First-principles data

Within PBE+D3, the rhombohedral Ag(0001) surface (#166) (14.0 Å film) (remark: doubtful: it includes the strain energy of another functional's geometry) is found to have a surface energy of 1.4 J/m². Measurements on Ag (Fm-3m) find a mean surface energy of 1.14 J/m².

the monoclinic Al3 Ga2 In1 N6(010) surface (#8) (9.6 Å film) was studied in PBEsol, where its surface energy equals 2.1 J/m².

the tetragonal Ge2 Nb1(001) surface (#139) (4.2 Å film) was studied in PBE (remark: doubtful: it includes the strain energy of another functional's geometry), where its surface energy equals 1.2 J/m².

Within PET-OMat-S (machine-learned potential), the orthorhombic Au1 Cu1 Sn2(010) surface (#58) (3.6 Å film) is found to have a surface energy of 0.5 J/m².

the orthorhombic Pb1 Sn1(110) surface (#51) (11.8 Å film) was studied in WC (remark: doubtful: it includes the strain energy of another functional's geometry), where its surface energy equals 0.1 J/m².

the orthorhombic Ta1 W1(010) surface (#65) (9.2 Å film) was studied in PBE, where its surface energy equals 2.7 J/m².

The (10-10) surface of Ga3PAs2 (P63mc) (3.4 Å film) was studied in PET-MAD-S 1.6+D3(BJ) (machine-learned potential), where its surface energy equals 0.6 J/m².

the tetragonal Bi1 P1 Pd2 Sr1(110) surface (#107) (6.6 Å film) was studied in optB88-vdW (remark: doubtful: it includes the strain energy of another functional's geometry), where its surface energy equals 0.7 J/m².

A (010) slab of baddeleyite (ZrO<sub>2</sub>) (10.5 Å film) was studied in rev-vdW-DF2 (remark: doubtful: it includes the strain energy of another functional's geometry), where its surface energy equals 2.5 J/m². As measured, ZrO2 (monoclinic, P21/c) has a mean surface energy of 2.9 J/m² (surface enthalpy, hydrated surface, averaged over facets, calorimetry on nanoparticles).

the monoclinic Ir1 Pt1 Si2(010) surface (#11) (8.9 Å film) was studied in PBEsol (remark: doubtful: it includes the strain energy of another functional's geometry), where its surface energy equals 2.1 J/m².

Within PBE, the tetragonal C2 Ti1 Zr1(110) surface (#123) (6.8 Å film) is found to have a surface energy of 1.5 J/m².

the tetragonal rutile VO<sub>2</sub>(100) surface (11.3 Å film) was studied in PET-OMat-S (machine-learned potential), where its surface energy equals 1.0 J/m².